DFT results

Formula, Symmetry, Case, Functional, Electron affinity [eV]
delafossite InCuO2, R-3m, "(11-20) surface plane, 10.1 Å film", DFT (PBE), 4.39
ordered CdS0.5Se0.5, R3m, "(11-20) surface plane, 6.3 Å film", rev-vdW-DF2, 4.27